Computed values

Calculations on calcium indium nitride (Ca3InN) in Pm-3m, No. 221 with HSE yield a compression modulus of 51 GPa.